DFT results

Ag12BiIn3 in Im-3m by r2SCAN -> volume 19 Å³/atom
C3Si in Pmma, +1.5% biaxial strain in the (001) plane by GFN1-xTB (tight binding) -> volume 8 Å³/atom
As3Li4PSr4 in Pm, P = 1 GPa by HSE06 -> volume 22 Å³/atom
As2GaIn in P4/mmm by PET-OMat-S (machine-learned potential) -> volume 22 Å³/atom